Calculated properties

[GGA-PBEsol] single copper adatom on Ru(0001) whose surface layer is a quarter Mg (remark: the added element's arrangement is assumed): adatom–Ru bond length (shortest) at the most stable site = 2.50 Å, adsorption height at the most stable site, measured from the clean surface's topmost atom = 1.32 Å, Bader charge at the most stable site = -0.12 e, magnitude of the adatom's Hirshfeld magnetic moment (spin only) at the lowest-energy site = 0.00 Bohr magnetons